When Ru2CuAl6 (C2/m) (+3% shear strain between [010] and [100]) is calculated with DFT-r2SCAN, the density of states within about 0.2 eV of the Fermi level is 0.188 states/eV per atom, the energy relative to the unstrained cell is 5.361 meV/atom and the shear stress is 4.178 GPa.